Simulation summary

DFT-PBEsol predicts that ScBi$_{2}$O$_{4}$F in C2/m has a lowest optical phonon frequency at Γ (imaginary shown as negative) of 61.82 cm-1, an average ε$_{∞}$ of 6.117 and a long-wavelength index of refraction (isotropic average) of 2.473.